First-principles data

HSE06 hybrid DFT gives the neutral germanium vacancy in SnGeTe2 [#43] (32-atom supercell, elemental reference states) (remark: doubtful: it includes the strain energy of another functional's geometry) an energy of formation of 0.54 eV.
HSE06 hybrid DFT gives the neutral phosphorus vacancy (site 3 of 4) in In7P4Sb3 [#1] (28-atom supercell, elemental reference states) (remark: doubtful: it includes the strain energy of another functional's geometry) an energy of formation of 2.58 eV.
r2SCAN meta-GGA gives neutral gallium on the platinum site in Ga4PtIr3 [#123] (32-atom supercell, elemental reference states) an energy of formation of 2.10 eV.
r2SCAN meta-GGA predicts that neutral copper on the arsenic site (3-fold site) in Zn2Cu2Sr3As4 [#164] (33-atom supercell, elemental reference states) has an energy of formation of 3.77 eV.
DFT (PBEsol) predicts that a neutral V vacancy in V2TaNbO8 [Immm] (36-atom cell, from the pure elements) has an energy of formation of 3.13 eV.
HSE06+D3(BJ) predicts that a neutral Se vacancy (site 2 of 2) in Ga6Te3Se2S [Cm] (36-atom cell, from the pure elements) (remark: doubtful: it includes the strain energy of another functional's geometry) has an energy of formation of 3.62 eV.
HSE06 hybrid DFT predicts that the neutral tellurium vacancy (site 4 of 6) in Zn3Cd2MgTe6 [#25] (24-atom supercell, elemental reference states) (remark: doubtful: it includes the strain energy of another functional's geometry) has an energy of formation of 3.30 eV.
r²SCAN+rVV10 predicts that neutral lanthanum on the calcium site in La2Mg5Ca [#12] (32-atom supercell, elemental reference states) (remark: doubtful: it includes the strain energy of another functional's geometry) has an energy of formation of -0.11 eV.
DFT (PBEsol) predicts that neutral copper on the silicon site in MnCu2SiS4 [#121] (32-atom supercell, elemental reference states) has an energy of formation of 1.44 eV.
r2SCAN meta-GGA predicts that neutral hydrogen at an interstitial site in CdMg2O3 [#9] (36-atom supercell, elemental reference states) has an energy of formation of 1.10 eV.
DFT (PBEsol) gives the neutral chlorine self-interstitial in RbGeVCl6 [#149] (27-atom supercell, elemental reference states) an energy of formation of -0.67 eV.
MACE-MPA-0 (machine-learned potential) predicts that a neutral O interstitial in Ba2Au3 [R-3m] (35-atom cell, Au-rich) has an energy of formation of -3.45 eV.